First-principles data

crystal  system  functional  remark  result
Mg_Hf in TiN(111)/o-Hf0.5Zr0.5O2/TiN(111) (O excess of 5.6 nm⁻²)  3.0 Å from the electrode's outer plane at interface 1, at a site bonded to 7 O, 6.3×10¹³ per cm²  LAK  one site in one model  number of Bader electrons that the electrode gains from the defect -0.82; Bader charge of the Mg atom 1.76 e
F_i in an a-HfO2 stack with Ti3AlC(001) electrodes on both sides  1.7 Å from the electrode's outer plane at interface 1, 7.2×10¹³ per cm²  GGA-PBEsol  one site in one model  number of Bader electrons that the electrode gains from the defect -0.29; Bader charge of the F atom -0.80 e
V_O in the a-Al2O3/W(110) stack (two W(110) electrodes, O excess of 6.2 nm⁻²)  1.3 Å from the electrode's outer plane at interface 1, at a site bonded to 1 Al + 3 W, 8.8×10¹³ per cm²  GGA-PBEsol  one site in one model  number of Bader electrons that the electrode gains from the defect 1.08
N-for-O substitution in the Ru(0001)/a-SiO2/Ru(0001) stack (excess O: 1.1 nm⁻²)  1.2 Å from the electrode's outer plane at interface 1, at a site bonded to 1 Ru + 1 Si, 10.5×10¹³ per cm²  r2SCAN meta-GGA  one site in one model; the defect moves or rebonds away from this site  number of Bader electrons that the electrode gains from the defect -0.17; length of the N atom's shortest bond, to Si 1.74 Å; Bader charge of the N atom -1.50 e
interstitial F in a stack of amorphous SiO2 between W(110) electrodes with 1.8 more O per nm²  1.6 Å from the electrode's outer plane at interface 1, 8.8×10¹³ per cm²  GGA-PBEsol  one site in one model  number of Bader electrons that the electrode gains from the defect -0.63; Bader charge of the F atom -0.71 e
oxygen vacancy in Ru(0001)/amorphous Al2O3/Ru(0001) capacitor stack  2.2 Å from the electrode's outer plane at interface 2, at a site bonded to 2 Al + 1 Ru, 10.5×10¹³ per cm²  HSE06 hybrid DFT  one site in one model; run without spin  number of Bader electrons that the electrode gains from the defect 1.31
interstitial H atom in a stack of orthorhombic Hf0.5Zr0.5O2 sandwiched between W(001) electrodes  1.4 Å from the electrode's outer plane at interface 1, 7.5×10¹³ per cm²  HSE06 hybrid DFT  one site in one model  number of Bader electrons that the electrode gains from the defect -0.41; Bader charge of the H atom -0.60 e
interstitial H in a stack of amorphous ZrO2 between TiN(001) electrodes  1.8 Å from the electrode's outer plane at interface 1, 8.6×10¹³ per cm²  HSE06 hybrid DFT  one site in one model  number of Bader electrons that the electrode gains from the defect 0.38; Bader charge of the H atom -0.61 e
V_O in a TiN(001)/a-Ta2O5/TiN(001) stack  7.4 Å from the electrode's outer plane at interface 1, in the amorphous Ta2O5, at a site bonded to 2 Ta, 8.6×10¹³ per cm²  LAK  one site in one model  number of Bader electrons that the electrode gains from the defect 0.01
V_O in TiN(001)/m-HfO2(010)/TiN(001) with 3.7×10¹⁴ cm⁻² extra O  7.0 Å from the electrode's outer plane at interface 2, in the monoclinic HfO2, at a site bonded to 4 Hf, 9.4×10¹³ per cm²  LAK  one site in one model; the defect moves or rebonds away from this site; includes another atom's leaving its site; only metastable here  number of Bader electrons that the electrode gains from the defect 1.13
oxygen vacancy in TaN(001)/a-HfO2/TaN(001) stack (+4.8 O/nm²)  9.6 Å from the electrode's outer plane at interface 2, in the amorphous HfO2, at a site bonded to 4 Hf, 8.0×10¹³ per cm²  r2SCAN meta-GGA  one site in one model; unstable Bader basins  number of Bader electrons that the electrode gains from the defect 0.00
N_O in the TiN(001)/a-Al2O3/TiN(001) stack  2.1 Å from the electrode's outer plane at interface 1, at a site bonded to 3 Al + 1 Ti, 8.6×10¹³ per cm²  HSE06 hybrid DFT  one site in one model  number of Bader electrons that the electrode gains from the defect -0.55; Bader charge of the N atom -2.26 e